Simulation summary

Formula, Case, Theory, Shortest bond from adsorbate Sn to surface Cu [Å]
SnI4 on the bare copper (111) surface, "coverage 1.14 per nm², reacted: split into SnI2 (on Cu) and 2 × I (on Cu), 2 I-Sn bonds opened", rev-vdW-DF2, 2.61